Computed values

At the r2SCAN+rVV10 shifted to the HSE06 gap level, BaLaS₂F in #129 shows a refractive index at 589 nm (E ⊥ c) of 2.23 and a refractive index at 589 nm for light polarized along c of 2.37. According to DFT-r2SCAN, MnSn3 in P-1 has a resistivity × MFP, worst axis of 34.9 ×10⁻¹⁶ Ω m². At the DFT-r2SCAN level, ZnGa14Sn in P4/mmm shows a C_abs/V of a small sphere in water (400–700 nm) of 2.0 μm²/μm³ and a C_abs/V of a small sphere in water (700–1350 nm) of 0.68 μm²/μm³. At the DFT-r2SCAN level, cubic Hf3N4 in I-43d shows an E(VB) − E(VB−1) of 0.00 eV.